With r2SCAN meta-GGA, we obtain for neutral B in an interstitial position (Bᵢ) in tetragonal SrMg₆Al₂ intermetallic (P4/mmm) (72-site supercell) a largest displacement magnitude among host-lattice atoms of 0.268 angstrom.
With r2SCAN meta-GGA, we obtain for neutral C in an interstitial position (Cᵢ) in monoclinic indium telluride In₅Te₆ (C2/m) (33-site supercell) a largest displacement magnitude among host-lattice atoms of 0.999 angstrom.
With r2SCAN meta-GGA, we obtain for a neutral vacancy on the S sublattice (V(S)) (5-fold site) in orthorhombic barium calcium zinc sulfide BaCaZnS₃ (Cmcm) (36-site supercell) a largest displacement magnitude among host-lattice atoms of 0.539 angstrom.
Calculations on neutral interstitial Co (Coᵢ) in cubic barium cobalt germanide Ba₃Co₄Ge₄ (I4̄3m) (33-site supercell) with r2SCAN meta-GGA yield a largest displacement magnitude among host-lattice atoms of 0.593 angstrom.